When an O atom (bonded to 1 In, 2 Ga and 1 Zn; 2.88 Å from the defect) at an O vacancy holding one H (charge +1; as H on metal; the missing O was bonded to 1 In, 1 Ga and 1 Zn; nearest metals Zn at 2.0 Å, Ga at 2.0 Å, In at 2.5 Å, Ga at 2.7 Å and Ga at 3.1 Å) in InGaZnO4 in the amorphous state is calculated with LAK on r2SCAN geometries (remark: such values missed their lab check; a learned potential made the glass), the NQCC C_Q for ¹⁷O is 3.33 MHz.